## N dangling bond bonded to three Ga, close to the interface of SiO2 on polar GaN faces, 0.8 Å into the GaN from interface 2, the N face, (000-1), of GaN against SiO2, total charge 0, reaction: N• + H2 → N-H + H
LC-ωPBE results
remark: one path at one site in one model; not checked against measurements
reverse barrier: 0.95 eV

## hydroxylated rutile SnO2(110) with 4.7 on-top OH and 4.7 bridging OH per square nanometre, reaction O-H* + O-Sn(NMe2)3* → (O)2Sn(NMe2)2* + HNMe2 (later ligand exchange; following O-H* + Sn(NMe2)4 → O-Sn(NMe2)3* + HNMe2; the grafted Sn is bonded to one O and one OH of the surface), 1.29 nm² cell
r2SCAN+rVV10 results
remark: this method missed its lab check on barriers; a lower path may exist; other bonds change too; sensitive to the slab's thickness
reverse activation energy from the adsorbed products: 0.51 eV
max(Ej − Ei) over all states i and later states j of the reaction path, including the desorbed state: 0.96 eV

## (101)-oriented α-cristobalite SiO2 with 4.9 single surface silanol groups per square nanometer, etch step (*O)2Si(OH)2 + H2O(g) + NH3(g) → (*O)Si(OH)3 + *OH + NH3(g) (H2O breaking the Si-O back bond, with NH3 as the proton's relay; once the site has reacted with 1 H2O), 1.63 nm² cell
HSE06-D3(BJ)//r2SCAN+rVV10 with a ωB97M-V cluster correction results
remark: r2SCAN+rVV10 missed its lab check on barriers; a higher saddle may lie on the way; the saddle covers only a later part of the step; the saddle covers only part of the step
reverse activation energy relative to the adsorbed products: 0.50 eV

## dangling bond of O3≡Si• type near the Si(110)/SiO2 interface, 4.3 Å into the amorphous SiO2 from interface 2, total charge 0, reaction: Si• + H2 → Si-H + H
HSE results
remark: one path at one site in one model; the products have a lower arrangement; this method missed its lab check
reverse barrier: 0.07 eV

## Si(100)-(2×1), with one I on each dimer atom, etch step (*Si)2(*SiI)SiI + I(g) → (*Si)2SiI2 + *SiI• (I• breaking the Si-Si dimer bond), 1.18 nm² cell
r2SCAN+rVV10 results
remark: this method missed its lab check on barriers; a higher saddle may lie on the way; a ligand bridges two atoms, which the equation doesn't show; includes the strain of a crowded layer; its electronic state is in doubt; semilocal DFT tends to lower or remove radicals' barriers; the saddle may be that of another motion
reverse barrier: 0.08 eV

## slab of AlN(10-10) with one NH2 adsorbed at each top-layer Al site and one H at each top-layer N site, etch step *Al + *NH2 + HF(g) + HF(g) → *Al-F + HF(g) + NH3(g) (HF turning NH2 into NH3, with a second HF as the proton's relay), 0.93 nm² cell
HSE06-D3(BJ)//r2SCAN+rVV10 results
remark: not checked against measurements; a higher saddle may lie on the way; the saddle covers only a later part of the step; the saddle covers only part of the step
reverse activation energy relative to the adsorbed products: 0.06 eV

## nitrogen vacancy (V_N) in the vicinity of the Si3N4/Si(001) interface, 0.1 Å into the Si from interface 1, total charge +2, reaction: H in the N vacancy → the vacancy + H on a nearby anion
HSE results
remark: one path at one site in one model; the products have a lower arrangement; not checked against measurements
reverse barrier: 1.32 eV
energy of the final state relative to the initial state: 1.08 eV

## near-interface trivalent silicon (two Si back bonds, one O back bond), HfO2 on Si(001), 0.6 Å into the Si from interface 2, the lower (001) face of Si against HfO2, total charge 0, reaction: Si-H + H′2 → Si-H′ + HH′
RPBE results
remark: one path at one site in one model; the products have a lower arrangement; the same calculation in HSE06 missed its lab check
reverse barrier: 1.17 eV

## host Zn-O bond close to the interface of an amorphous Al2O3 film on amorphous In3GaZn2O8, 0.6 Å into the amorphous In3GaZn2O8 from interface 2, total charge 0, reaction: Zn-O + H2 → Zn-H + H-O
r²SCAN results
remark: one path at one site in one model; may include a change elsewhere in the stack; not checked against measurements
reverse barrier: 1.03 eV

## host Hf-O bond close to the interface of an amorphous HfO2 film on amorphous InGa3Zn2O8, 1.6 Å into the amorphous HfO2 from interface 2, total charge 0, reaction: Hf-O + HF → Hf-F + H-O
HISS results
remark: one path at one site in one model; a doubtful saddle; no saddle lies above both ends; more than one step, with one saddle converged; not checked against measurements
reverse barrier: 1.22 eV

## a regular O atom near the interface of amorphous HfO2 on amorphous In3GaZn2O8, 2.0 Å into the amorphous HfO2 from interface 1, total charge +1, reaction: O-H → H on another O, sought towards the channel's middle
r²SCAN results
remark: one path at one site in one model; the end differs between HSE06 and r2SCAN; not checked against measurements
reverse barrier: 0.09 eV
energy of the final state relative to the initial state: 1.06 eV

## (100) surface of Si0.5Ge0.5 in the 2×1 reconstruction with one H at each end of every dimer, etch step (*Si)Ge(OH)3 + H2O(g) → *SiH + Ge(OH)4(g) (H2O breaking the last Ge-Si back bond; once the site has reacted with 2 H2O), at the Ge that starts bonded to O at 1.78, O at 1.79, O at 1.80 and Si at 2.39 Å, whose 2.39 Å bond breaks, 1.22 nm² cell
RPBE//r2SCAN+rVV10 results
remark: r2SCAN+rVV10 missed its lab check on barriers; a higher saddle may lie on the way; may include the relief of strain in an etched pit; one random arrangement of the alloy; the saddle covers only part of the step
reverse activation energy relative to the adsorbed products: 1.88 eV

## a Ga dangling bond (backed by two As and one O) near the interface of Al2O3 on Ga-terminated GaAs(001), 0.8 Å into the GaAs from interface 1, the upper cation-terminated (001) face of GaAs against Al2O3, total charge 0, reaction: Ga-H + HF → Ga-F + H2
r2SCAN+rVV10 results
remark: one path at one site in one model; the products have a lower arrangement; not checked against measurements
reverse barrier: 1.39 eV

## (001)-(2×1) surface of Si0.75Ge0.25 strained to silicon (−1.0%), hydrogen-terminated away from the reaction site, reaction Ge2H6(g) → GeH3* + GeH3* (dissociative adsorption; GeH3 goes to the Ge atom and GeH3 to the Si atom) at the two atoms of one dimer (bare Si and bare Ge), 2.36 nm² cell
HSE06-D3(BJ)//r2SCAN+rVV10 results
remark: r2SCAN+rVV10 missed its lab check on barriers; one random arrangement of the alloy; other bonds change too; the product isn't quite the equation's
reverse barrier: 1.32 eV

## host Hf-O bond close to the interface of an amorphous HfO2 film on amorphous InGaZn4O7, 0.9 Å into the amorphous HfO2 from interface 1, total charge 0, reaction: Hf-O + H2 → Hf-H + H-O
HSE results
remark: one path at one site in one model; not checked against measurements
reverse barrier: 0.94 eV

## α-Al2O3 (0001), clean surface, ligand transfer O* + Hhfac → O-H* + hfac*, which hands hfac to a top Al atom (originally bonded to 3 O), 1.37 nm² cell
HSE06-D3(BJ)//r2SCAN+rVV10 results
remark: not checked against measurements; a barrierless path may exist; a higher saddle may lie on the way; a lower path may exist; the saddle covers only a later part of the step; the saddle covers only part of the step; the saddle may be that of another motion
reverse barrier: -0.02 eV

## regular In-O bond near the interface of amorphous Al2O3 on bixbyite In2O3(001), 0.6 Å into the bixbyite In2O3 from interface 2, total charge 0, reaction: In-O + H2 → In-H + H-O
RPBE results
remark: one path at one site in one model; the end is hardly a minimum; not checked against measurements
reverse barrier: 0.00 eV
energy of the final state relative to the initial state: 1.42 eV

## Ga dangling bond back-bonded to three N atoms near the HfO2/GaN(0001) interface, 0.7 Å into the GaN from interface 1, the Ga face, (0001), of GaN against HfO2, total charge 0, reaction: Ga• + H2 → Ga-H + H
r²SCAN results
remark: one path at one site in one model; the end was held apart, and is no minimum; the released atom ends up bonded, not free; a doubtful saddle; no saddle lies above both ends; not checked against measurements
reverse barrier: 0.00 eV

## threefold-coordinated Si atom with one dangling bond and three C neighbours, near the interface between SiO2 and the polar (0001) and (000-1) faces of 4H-SiC (model no. 3), 0.6 Å into the 4H-SiC from interface 1, the Si face, (0001), of 4H-SiC against SiO2, total charge +1, reaction: Si-H + H on an anion → bare Si + H2
HISS results
remark: one path at one site in one model; the same calculation in HSE06 missed its lab check
reverse barrier: 0.53 eV

## N dangling bond bonded to three Ga in the Al₂O₃/GaN(0001) interfacial region, 1.1 Å into the GaN from interface 2, the N face, (000-1), of GaN against Al2O3, total charge 0, reaction: N• + H2 → N-H + H
HSE results
remark: one path at one site in one model; the released atom ends up bonded, not free; a doubtful saddle; no saddle lies above both ends; not checked against measurements
reverse barrier: 0.84 eV

## trivalent silicon defect (neighbors: 2 Ge + 1 Si) near the interface of Si-lattice-matched strained Si0.75Ge0.25(001) with a HfO2-on-SiO2 dielectric, 0.6 Å into the Si0.75Ge0.25 from interface 4, the lower (001) face of Si0.75Ge0.25 against SiO2, total charge 0, reaction: Si-H + NH3 → Si-NH2 + H2
HSE results
remark: one path at one site in one model; the bonds that change differ from those named; an end point may not be fully relaxed; more than one step, with one saddle converged; the path dips below its end; not checked against measurements
reverse barrier: 1.01 eV

## pristine In–O bond near the a-SiO2/a-InGaZnO4 interface (structural model 2), 0.4 Å into the amorphous SiO2 from interface 1, total charge 0, reaction: among the atoms of In-O + HCl, a step that breaks In-O, In-O and In-O and forms In-O, In-O, In-Cl and Zn-O
HISS results
remark: one path at one site in one model; a more direct path may be much lower; an end point may not be fully relaxed; may include a change elsewhere in the stack; more than one step, with one saddle converged; the path dips below its end; not checked against measurements
reverse barrier: 0.59 eV

## twofold-coordinated N with a dangling bond (bonded to two Si) near Si3N4/Al0.25Ga0.75N interfaces on polar Al0.25Ga0.75N faces, 5.5 Å into the amorphous Si3N4 from interface 1, the metal face, (0001), of Al0.25Ga0.75N against Si3N4, total charge 0, reaction: N• + H2 → N-H + H
HISS results
remark: one path at one site in one model; an end point may not be fully relaxed; more than one step, with one saddle converged; the path dips below its end; not checked against measurements
reverse barrier: 1.17 eV

## an O vacancy near the interface of amorphous HfO2 on amorphous Al2O3, 0.9 Å into the amorphous HfO2 from interface 1, total charge +2, reaction: H in the O vacancy + H on a nearby anion → the vacancy + H2
HISS results
remark: one path at one site in one model; may include a change elsewhere in the stack; the products have a lower arrangement; not checked against measurements
reverse barrier: 0.53 eV
energy of the final state relative to the initial state: 0.85 eV